HSE06 gives the (10-11) surface of BaAg6F12 (R-3m) (ending in half a plane of BaF2 over F, from the bulk band edges) a VBM depth below vacuum of 6.5 eV.